Calculations on one NO molecule in compacted amorphous SiO2 (at one cell's bottleneck, in a ring of 8 Si and 8 O atoms, centred 1.93 Å from the nearest atom of the undisturbed glass, closest contact O to O 2.39 Å) with r2SCAN+rVV10 (remark: not checked against measurements; the glass is a bond-switching model; the search can miss sites where the gas takes an electron or reacts) yield an E_TS − E_gas for permeation (TS: highest point of the easiest path through the glass, gas: free-gas reference state) of 0.90 eV, a migration barrier from the lowest-energy site to the highest saddle point on the most favorable path through the glass of 1.27 eV and a zero-point energy (ZPE) correction to the energy barrier for permeation of 0.06 eV.